First-principles data

GeSi₅N₈ (space group I-4), substitutional Ga on the Si site (site 1 of 2), site fraction 1/10
functional: DFT-PBEsol
lattice constant a: 6.522 Å
lattice constant c: 6.633 Å
mean distance from the doped site to its 4 nearest neighbours: 1.922 Å
change in volume per atom: 2.008 %

NaLiMn2O4 (space group Pmm2), Ni substituting for Mn (site 2 of 2), 25% Ni
functional: DFT-PBEsol
lattice constant a: 2.800 Å
lattice constant b: 4.661 Å
lattice constant c: 5.979 Å
mean distance from the doped site to its 4 nearest neighbours: 1.859 Å
change in volume per atom: -3.676 %

CdZnTe2 (space group P3m1), Sb substituting for Cd (site 3 of 3), 1 in 12
functional: DFT-PBEsol
lattice constant a: 4.430 Å
lattice constant c: 22.16 Å
mean distance from the doped site to its 4 nearest neighbours: 2.986 Å
change in volume per atom: 1.264 %

GaAlPSb (space group P3m1), Cd substituting for Al, 25% Cd
functional: DFT-PBEsol
lattice constant a: 4.043 Å
lattice constant c: 6.954 Å
mean distance from the doped site to its 4 nearest neighbours: 2.646 Å
change in volume per atom: 0.476 %

Ti₄CN₃ (space group Pmmm)
functional: DFT (LDA)
lattice constant a: 2.970 Å
lattice constant b: 4.184 Å
lattice constant c: 5.943 Å

Ni₃Cu₃Sb₂ (space group P-4m2)
functional: DFT-PBEsol
lattice constant a: 3.737 Å
lattice constant c: 7.544 Å

Pd₄S (tetrapalladium sulfide) (space group P-42₁c)
functional: DFT (r2SCAN)
lattice constant a: 5.153 Å
lattice constant c: 5.627 Å
density: 10.17 g/cm³
mean distance to the nearest neighbour: 2.344 Å
shortest distance between two atoms: 2.344 Å
measured: a = 5.115, c = 5.59 Å (tetragonal, Pd4Se type), density 10.27 g/cm³ (single crystal, 298 K)

MoN (space group P63/mmc), Cr substituting for Mo (site 1 of 2), 1 in 16
functional: DFT-PBE
remark: doubtful
lattice constant a: 2.849 Å
lattice constant c: 11.37 Å
mean distance from the doped site to its 6 nearest neighbours: 2.112 Å
change in volume per atom: -1.149 %

InGaSe₂ (space group P4/mmm), substitutional Si on the Ga site, 12.5% Si-doped
functional: DFT-PBEsol
lattice constant a: 3.988 Å
lattice constant c: 5.627 Å
mean distance from the doped site to its 6 nearest neighbours: 2.748 Å
change in volume per atom: 0.180 %

AgGaSn₂O₆ (space group R3)
functional: DFT-PBE
lattice constant a: 5.485 Å
lattice constant c: 14.23 Å

Ti₄NbN₅ (space group I4/m)
functional: DFT-PBE
lattice constant a: 6.775 Å
lattice constant c: 4.292 Å
density: 5.975 g/cm³
mean distance to the nearest neighbour: 2.116 Å
shortest distance between two atoms: 2.109 Å

α-HGaO₂ (space group Pnma), substitutional Pb on the Ga site, 12.5% Pb-doped
functional: DFT-PBEsol
lattice constant a: 10.02 Å
lattice constant b: 3.054 Å
lattice constant c: 4.519 Å
mean distance from the doped site to its 6 nearest neighbours: 2.277 Å
change in volume per atom: 6.109 %